DFT results

ZnGeSn2O6 (space group R3), Al substituting for Ge, 1 in 4 by r²SCAN+SOC -> substitutional energy -4.92 eV
MgZn2S2Se (space group Imm2) by PET-OMat-S (machine-learned potential) -> cell volume per atom 22.3 A^3/atom
tetragonal Ba₂CaReO₆ (space group I4/m) by r²SCAN -> computed E_gap 0.00 eV
monoclinic potassium hexafluorozirconate (space group C2/c), O replacing F (5-fold site), substitution level 1/24 by r²SCAN -> net spin magnetisation per cell 1 μ_B, largest single-site spin moment (m_max) 0.846 μ_B
triclinic AgNiSO₄F (space group P1̄), neutral Ni vacancy (site 1 of 2), supercell size: 32 atoms by HSEsol -> computed max. energy gap near E_F 3.548 eV, computed ε(lowest unoccupied) − ε(highest occupied) 0.163 eV, net spin magnetisation per cell 4 μ_B, largest single-site spin moment (m_max) 1.783 μ_B
triclinic Sn₅SiGe₆ (space group P1) by HSE -> density of electronic states g(E) within roughly 0.4 eV on either side of the Fermi level 0.052 states/eV per atom
Ta2WGe3Si3 (space group C2), (001) surface, 6.6 Å film by r²SCAN+D3(BJ) -> density of electronic states g(E) within roughly 0.2 eV on either side of the Fermi level 0.654 states/eV per atom
(112̄0)-oriented trigonal NiSiP₂ surface (space group P3m1), 3.4-Å-thick slab by r²SCAN+rVV10 -> surface energy per unit area 1.16 J/m²
cubic potassium tantalate, Ag replacing Ta, doped with 25% silver by r²SCAN -> a 4.003 Å, average bond length at the dopant site (6 nearest neighbors) 2.060 Å, ΔV/V (per-atom volumes) 0.981 %
beta-copper(I) iodide (space group P3̄m1) by SCAN -> hole effective mass (harmonic mean over directions) 0.746 m0 [measured: CuI (γ, F-43m): hole mass 1.4 m_e]
rhombohedral Sr₃BiO₆ (space group R3̄), neutral Sr vacancy, 40-atom supercell, referenced to the pure elements by PET-OMAD-S (machine-learned potential) -> defect formation energy 9.58 eV
monoclinic Ga₆PAs₄Sb (space group Cm), neutral interstitial Ga, 36-atom supercell, referenced to the pure elements by PET-OMat-S (machine-learned potential) -> defect formation energy 1.53 eV
(1 0 0)-oriented tetragonal Co₂WSi₂ surface (space group I4/mmm), 7.0-Å-thick slab by r²SCAN -> surface energy per unit area 2.46 J/m²
orthorhombic Zr₂ZnSi (space group Amm2) by LDA -> density of electronic states g(E) within roughly 0.2 eV on either side of the Fermi level 0.635 states/eV per atom, Fermi velocity averaged over the Fermi surface 3.667 10⁵ m/s
tetragonal Mn₃Pd₄Zn (space group I4/mmm), neutral Pd vacancy, supercell size: 32 atoms by r²SCAN -> average outward breathing displacement of the defect's nearest neighbours -0.032 Å, maximum atomic displacement in the host lattice 0.091 Å
(1 1 0)-oriented orthorhombic Lu₂ZrO₅ surface (space group Cmcm), 7.6-Å-thick slab by GGA-PBEsol -> computed min. direct gap 3.657 eV